PBEsol on HSE06 geometries run on cubic In2O3, Al–Mo defect pair (AlIn–MoIn), charge +2, spin 1/2, on the In site with 6 O at a mean 2.18 Å and the In site with 6 O at a mean 2.19 Å, about C1 symmetry, nucleus: In with 6 O at 2.15 to 2.42 Å, 3.43 Å from the atom with the most spin finished: C_Q(¹¹⁵In) = 208 MHz, site spin magnetisation (Voronoi-cell integration) = 0.002 electrons